{"formula": "weberite-type La3TaO7", "sg": "Cmcm", "case": "(101) surface, ending in half a plane of O over O and O", "xc": "r2SCAN", "outer atoms move out from slab middle (O) [Å]": -0.44}
{"formula": "Co₂Ge₃Y₃", "sg": "Cmcm", "case": "(0 1 0)-oriented surface, outermost layer 2 Y, subsurface 2 Ge", "xc": "r2SCAN", "outer atoms move out from slab middle (Y) [Å]": -0.12}